Computed values

monoclinic CuAgZnSiS2Te2 [C2]; GGA-PBEsol; atomic volume 22.9 Å³ per atom
AgCuAsO4 [I-4]; GGA-PBEsol; atomic volume 13.2 Å³ per atom
Co8Al [I4/mmm]; GGA-PBEsol; atomic volume 10.6 Å³ per atom
La5PbSiO12 [C2]; r2SCAN meta-GGA; atomic volume 15.4 Å³ per atom
tetragonal RhCo [I41/amd]; r2SCAN+rVV10; atomic volume 12.6 Å³ per atom
orthorhombic Y2Ga6As7N [Amm2]; r2SCAN meta-GGA; atomic volume 22.0 Å³ per atom
trigonal BaLa2Co [P-3m1]; r2SCAN meta-GGA; atomic volume 37.0 Å³ per atom
orthorhombic TiTaNi2Al3Si [Pmm2]; r2SCAN meta-GGA; atomic volume 14.1 Å³ per atom
tetragonal V6WMn [P4/mmm]; GGA-PBEsol; atomic volume 12.9 Å³ per atom
ZnHg3S2TeSe [Imm2]; r2SCAN meta-GGA; atomic volume 27.5 Å³ per atom
monoclinic Ti3C2O [C2/m]; CHGNet 0.3.0 (machine-learned potential); atomic volume 10.2 Å³ per atom
Ni2Cu [I41/amd]; GGA-PBEsol; atomic volume 10.7 Å³ per atom